Calculated properties

Crystal; Space group; System; Method; Remark; Result
α-cristobalite SiO2(101) with 4.9 single silanols per nm²; -; "Mo atom (in C10H24MoN3; bonded to 3 N, and to O of the surface) of the adsorbed product of the step O-H* + Mo(NtBu)2(NMe2)2 → O-Mo(NtBu)2(NMe2)* + HNMe2, coverage 0.61 per nm²"; r2SCAN+rVV10; the product may have lower forms; "minimum bond distance r_min(Mo–N) 1.74 angstrom; largest bond length d(Mo–N) 1.94 angstrom; molybdenum–oxygen bond distance to the surface 1.92 angstrom; Δz above the uppermost heavy atom of the adsorbate-free surface 1.5 angstrom"
polar orthorhombic (Pca21) HfO2 with La on 6.25% of the cation sites and Nb on 6.25% of the cation sites; -; stress-free, one quasi-random Hf28La2Nb2O64 cell; HSE06 on r2SCAN+rVV10 geometries; not checked against measurements; calculated VBM–CBM gap (counting any defect levels) 4.6 eV
m-phase ZrO2(010) film between TiN(001) contacts with 5.5 added oxygen atoms per square nanometer; -; "O atom (bonded to 1 H at 1.02 Å, 1 Ti at 2.02 Å and 1 Zr at 2.06 Å; bonded to the added H; 2.0 Å into the monoclinic ZrO2(010) from the electrode's outer plane) at H on O's site (2.0 Å into the monoclinic ZrO2(010) from the electrode's outer plane) in a stack"; PBEsol ΔSCF on r2SCAN geometries; "atoms' shifts narrowly missed their lab check; one small model of the interface; includes a wider rearrangement of the stack; atoms move off their sites; the shift's zero is unsure by a few tenths of an eV"; "O 1s core-level shift relative to the mean binding energy 3 to 5.5 Å from the metal in defect-free monoclinic ZrO2(010) 0.36 eV; initial-state part of the O 1s XPS chemical shift, measured from the mean line position 3–5.5 Å away from the metal in (010)-oriented monoclinic ZrO2 with the defect absent 0.27 eV; screening part of the O 1s XPS chemical shift, measured from the mean line position 3–5.5 Å away from the metal in (010)-oriented monoclinic ZrO2 with the defect absent 0.09 eV"
copper (Cu); Fm-3m; C bound to a monovacancy, C coordinated by 5 Cu, vacancy formation energy included, C referenced to diamond; PBEsol on rescaled r2SCAN geometries; not checked against measurements; E_sol (no ZPE) 3.71 eV